{"formula": "pristine rhodium (111) substrate", "case": "surface Rh atom (bonded to 9 Rh, and to C and Al of the adsorbate; 0.2 Å above the adsorbate-free surface's top heavy atom) beside reacted AlMe2Cl (split into CH3AlCl (on Rh) and CH3 (on Rh)), θ = 1.01 nm⁻²", "xc": "r2SCAN+rVV10", "remark": "other products may be lower", "min. Rh-Rh bond distance [Å]": 2.63, "longest Rh–Rh bond [Å]": 2.79, "length of the Rh-C bond to the adsorbed species [Å]": 2.12, "length of the Rh-Al bond to the adsorbed species [Å]": 2.50}